Simulation summary

## Mg_2/GaN(10-10) (clean surface), energetically best arrangement flat on the substrate
r²SCAN+rVV10 results
shortest Mg-Mg internuclear distance in the cluster: 3.32 Å
distance to the nearest surface N atom: 2.09 Å
net Bader charge of the cluster: 3.13 e
sum of the Hirshfeld spin moments of the cluster atoms: 0.0 μB
E_adh (vs. isolated cluster at its as-adsorbed geometry, positive if bound): 3.59 eV

## Mg_2 cluster on low-cristobalite SiO2(101) with 4.9 single silanol groups per square nanometre, most favorable stacked or standing-up configuration
r²SCAN+rVV10 results
remark: may include a change of the surface itself
shortest Mg-Mg internuclear distance in the cluster: 3.28 Å
distance to the nearest surface O atom: 2.27 Å
net Bader charge of the cluster: 0.39 e
sum of the Hirshfeld spin moments of the cluster atoms: 0.0 μB
E_adh (vs. isolated cluster at its as-adsorbed geometry, positive if bound): 0.39 eV

## a 2-atom Mg cluster on bare Si(100), with buckled dimers (p(2×2)), lowest flat-lying form
r²SCAN+rVV10 results
shortest Mg-Mg internuclear distance in the cluster: 3.07 Å
distance to the nearest surface Si atom: 2.61 Å
sum of the Hirshfeld spin moments of the cluster atoms: 0.4 μB
E_adh (vs. isolated cluster at its as-adsorbed geometry, positive if bound): 4.25 eV

## a 4-atom Mg cluster on bare rutile TiO2(110), lowest flat-lying form
r²SCAN+rVV10 results
remark: depends on the slab's thickness
shortest Mg-Mg internuclear distance in the cluster: 3.08 Å
distance to the nearest surface O atom: 2.01 Å
net Bader charge of the cluster: 4.82 e
sum of the Hirshfeld spin moments of the cluster atoms: 0.8 μB
E_adh (vs. isolated cluster at its as-adsorbed geometry, positive if bound): 8.90 eV

## a 2-atom Mg cluster on bare TiN(100), lowest flat-lying form
r²SCAN+rVV10 results
shortest Mg-Mg internuclear distance in the cluster: 3.01 Å
distance to the nearest surface N atom: 2.14 Å
sum of the Hirshfeld spin moments of the cluster atoms: 0.0 μB
E_adh (vs. isolated cluster at its as-adsorbed geometry, positive if bound): 2.22 eV